ωB97M-V/SMD//B3LYP-D4 run on wet-etch step in which aqueous HF2⁻ and NH4⁺ together break the Si-O bond of the SiO2 model Si(OSiH3)2(OH)-OSiH3, explicit solvation by 3 extra waters, 1 molar etchant in preassociated form, associative channel (remark: this method missed its lab check) finished: Gibbs energy of the product complex relative to the separated reactants (25 °C) = 22.5 kJ/mol
ωB97M-V/SMD//B3LYP-D4 run on attack of aqueous OH⁻, accompanied by N(CH3)4⁺, that breaks the Ge–Ge bond of the Ge cluster model Ge(GeH3)(OH)2-GeH3, explicit solvation by 3 extra waters, 1 molar etchant in preassociated form, associative channel (remark: this method missed its lab check) finished: Gibbs energy of the product complex relative to the separated reactants (25 °C) = -8.9 kJ/mol
DLPNO-CCSD(T)/CBS//B3LYP-D4 plus ωB97M-V/SMD solvation run on aqueous Si(OSiH3)2F-OSiH3 + HF2⁻ reaction (Si–O cleavage, SiO2 cluster model), associative attack at 1 molar etchant, with 3 more water molecules included explicitly (remark: this method missed its lab check) finished: Gibbs energy of the product complex relative to the separated reactants (25 °C) = 8.6 kJ/mol
PBE0-D3(BJ)/SMD//B3LYP-D4 run on the aqueous cleavage of the W-O bond of WO2(OH)-OWO2OH (a cluster model of WO3) by H2O2 (keeping its O-O bond), 3 further explicit waters, etchant at 1 mol/L, a path on which the metal first binds the new group (remark: this method missed its lab check; includes the metal's uptake of water; the metal may hold too few waters; forms with a further bridge, which can be much lower, were left out) finished: Gibbs energy of the product complex relative to the separated reactants (25 °C) = -17.3 kJ/mol
ωB97M-V/C-PCM//B3LYP-D4 run on acid hydrolysis of the Si–F bond in Si(OH)F2-F by aqueous H3O⁺, associative attack at 1 molar etchant, with 3 more water molecules included explicitly (remark: this method missed its lab check; probably too high, as the hydronium must stay beside the bond) finished: Gibbs energy of the product complex relative to the separated reactants (25 °C) = 71.4 kJ/mol
ωB97M-V/C-PCM//B3LYP-D4 run on reaction of Ge(OH)3-H with F⁻ in water that breaks the Ge–H bond, associative attack at 1 molar etchant, with 3 more water molecules included explicitly (remark: this method missed its lab check) finished: Gibbs energy of the product complex relative to the separated reactants (25 °C) = -19.1 kJ/mol
LC-ωPBE-D3(BJ)/SMD//B3LYP-D4 run on SiHF-Si bond hydrolysis on model Si(100) (edge of a Si10 cage, H caps, water as reactant and solvent), +3 explicit H2O, pure H2O, associative (remark: this method missed its lab check) finished: Gibbs energy of the product complex relative to the separated reactants (25 °C) = -48.2 kJ/mol
DLPNO-CCSD(T)/CBS//B3LYP-D4 plus ωB97M-V/SMD solvation run on Si–N bond cleavage in Si(NH2)2(OH)-NHSiH3 (silicon nitride cluster model) via acid hydrolysis with aqueous H3O⁺, no further explicit waters, etchant at 1 mol/L, associative path (remark: this method missed its lab check; with so few waters the separated reactants lie too high, so the etchant seems too reactive) finished: Gibbs energy of the product complex relative to the separated reactants (25 °C) = -107.7 kJ/mol
PBE0-D3(BJ)/SMD//B3LYP-D4 run on Si-N bond scission by aqueous H3PO4 in Si(NHSiH3)2(NH2)-NHSiH3 (a model cluster for Si3N4), associative attack at 1 molar etchant, with 3 more water molecules included explicitly (remark: this method missed its lab check) finished: Gibbs energy of the product complex relative to the separated reactants (25 °C) = -58.4 kJ/mol
PBE0-D3(BJ)/SMD//B3LYP-D4 run on aqueous Si(GeH3)(OH)2-GeH3 + NH2O⁻ reaction (Si–Ge cleavage, SiGe cluster model), associative attack at 1 molar etchant, with 3 more water molecules included explicitly (remark: this method missed its lab check) finished: Gibbs energy of the product complex relative to the separated reactants (25 °C) = -83.8 kJ/mol
r2SCAN-D4/SMD//B3LYP-D4 run on Si(OSiH3)3-GeH3 + OH⁻(aq) (Si–Ge cleavage, cluster model of SiGe under native oxide), associative attack at 1 molar etchant, with 3 more water molecules included explicitly (remark: this method missed its lab check) finished: Gibbs energy of the product complex relative to the separated reactants (25 °C) = -113.2 kJ/mol
ωB97M-V/C-PCM//B3LYP-D4 run on aqueous Sc(OH)2(H2O)-NHSc(OH)2(H2O) + HF2⁻ reaction (Sc–N cleavage, ScN cluster model), 3 additional explicit water molecules, 1 M etchant, pathway in which the metal first binds the incoming group (remark: this method missed its lab check; includes the metal's uptake of water; the metal may hold too few waters; forms with a further bridge, which can be much lower, were left out) finished: Gibbs energy of the product complex relative to the separated reactants (25 °C) = -170.5 kJ/mol